With r2SCAN on HSE06 geometries, we obtain for calcium replacing aluminum paired with titanium replacing aluminum in AlN (charge +1, spin 1/2, about C1 symmetry, nucleus: Ti with 4 N at 1.85 to 1.93 Å, part of the defect, 4.76 Å from the atom with the most spin) (remark: not checked against measurements; the sign means little, as η is near 1) a quadrupole coupling eQVzz/h of ⁴⁷Ti of -18.8 MHz.